Simulation summary

With DFT-r2SCAN, we obtain for MgY5Mn3Ni3 [Imm2, No. 44] a net magnetic moment μ of 1.02 μB per atom.
With DFT-r2SCAN, we obtain for Sr2HfIrO6 [C2/m, No. 12] a net magnetic moment μ of 0.10 μB per atom.
With AM05, we obtain for MgTaCo2 [Fm-3m, No. 225] (remark: doubtful: the smearing may have much effect on the result) a net magnetic moment μ of 0.15 μB per atom.
With TASK, we obtain for MnCr2O8 [P-3, No. 147] (up-up-down spin configuration) a net magnetic moment μ of 0.09 μB per atom.
Calculations on Mg6MnAs2 [P-62m, No. 189] with HSE12s yield a net magnetic moment μ of 0.48 μB per atom.
With r²SCAN+D3(BJ), we obtain for C8H5NiS5 [P21, No. 4] (at 6 GPa) a net magnetic moment μ of 0.05 μB per atom.
Calculations on MnRu5Sn6 [C2/m] with DFT-r2SCAN yield a net magnetic moment μ of 0.52 μB per atom.
With DFT-PBEsol, we obtain for VCoFe6Pt2Ni6 [Cm, No. 8] (remark: doubtful) a net magnetic moment μ of 1.15 μB per atom.
Calculations on VS2 [R3m, No. 160] (lattice fixed to that of TaS2) with TASK yield a net magnetic moment μ of 0.33 μB per atom.
With DFT-r2SCAN, we obtain for NaCuPS4 [I-4, No. 82] a net magnetic moment μ of 0.14 μB per atom.
Calculations on NpH3 [P-3m1, No. 164] (+2.4% equibiaxial strain in (0001)) with DFT-HSE06 yield a net magnetic moment μ of 0.00 μB per atom.
With DFT-PBEsol, we obtain for GdPt3Ge [P4mm, No. 99] (lattice fixed to that of ScPt3Ge) a net magnetic moment μ of 1.40 μB per atom.